First-principles data

formula, system, theory, remark, quadrupole coupling C_Q of ⁶⁷Zn [MHz]
amorphous GaZnO_x (Ga/Zn = 1/5), "Zn atom (bonded to 4 O; 2.51 Å from the defect) (the higher in coupling of 2 such) at interstitial H (charge -1; as a hydroxyl; nearest metals Zn at 2.5 Å, Zn at 2.5 Å, Zn at 2.6 Å, Zn at 2.6 Å and Zn at 3.1 Å)", LAK on r2SCAN geometries, "such values missed their lab check; a learned potential made the glass; metals trap two of the electrons, and in HSE06 such forms are almost never as stable as charge +1; includes a lasting rearrangement of the glass; the sign means little, as η is near 1", 26.4
amorphous In-Ga-Zn oxide (In:Ga:Zn = 10:1:1), "Zn atom (bonded to 4 O; 2.20 Å from the defect) at an O vacancy holding two H (charge +2; as one H on metal and a hydroxyl; the missing O was bonded to 2 In, 1 Ga and 1 Zn; nearest metals In at 2.1 Å, Zn at 2.2 Å, In at 2.2 Å, Ga at 2.4 Å and Ga at 3.7 Å)", HSE06 on r2SCAN geometries, such values missed their lab check; a learned potential made the glass, 32.4
amorphous Ga-Zn oxide (Ga:Zn = 2:1), "Zn atom (bonded to 5 O at 1.99 to 2.17 Å), defect-free, quenched sample 2", r2SCAN with semicore states, "such values missed their lab check; a learned potential made the glass; the sign means little, as η is near 1", -15.6
amorphous phase of In-Ga-Zn-O with 1:3:6 cation stoichiometry, "Zn atom (bonded to 4 O at 1.86 to 2.04 Å), pristine, quenched model 3", r2SCAN with semicore states, "such values missed their lab check; a learned potential made the glass; the sign means little, as η is near 1", 19.5